We ran r2SCAN molecular dynamics on the recoil ejection of CuBr from the surface of initially clean Cu(111) with 6.1 Br atoms added per nm² (kick along the outward normal to the group CuBr as a whole with ligands that it shared with its neighbours, which has 9 Cu-Cu and 2 Br-Cu bonds to the surface and whose Cu lies 2.03 Å below the highest atom, 0.66 nm² cell at 0 K) (remark: not checked against measurements) and found that its est. post-escape outward K.E. of CuBr (recoil energy 6.232 eV) is 0.52 eV and its est. post-escape outward K.E. of CuBr (recoil energy 6.937 eV) is 1.72 eV.